DFT results

PBE0-D3(BJ) on r2SCAN+rVV10 geometries predicts that the reaction Si-C + HCl → Si-Cl + H-C of one molecule with one Si-C bond in amorphous Si-O-C network in which 9% of the atoms are C and none are H (model stoichiometry Si42C10O64) (one representative site: d(Si–C) = 1.89 Å, attacked Si neighbors 3 O + 1 C, leaving C neighbors 4 Si, ∠Si–C–Si = 107°, 114°, 117° from this bond) (remark: the glass is a bond-switching model) has a calculated HOMO–LUMO gap at Γ of the initial molecule-free cell of 7.16 eV, a calculated E_g(Γ) of the cell in the reactant complex of 7.20 eV, a calculated Γ-point band gap of the cell at the transition state of 6.36 eV and a calculated E_g(Γ) of the product cell of 7.17 eV.
r2SCAN+rVV10 predicts that the reaction Si-O + CH3OH → Si-OCH3 + H-O of one molecule with one Si-O bond in amorphous SiO2 containing one OH for every six silicon atoms (simulated as Si36O75H6) (one typical bond, r = 1.62 Å, θ(Si–O–Si) = 128°, nearest neighbors of attacked Si: 4 O, of leaving O: 2 Si) (remark: the glass is a bond-switching model; the highest of 2 saddles; a higher saddle may lie on the way) has a calculated Γ-point band gap of the cell at the transition state of 5.16 eV.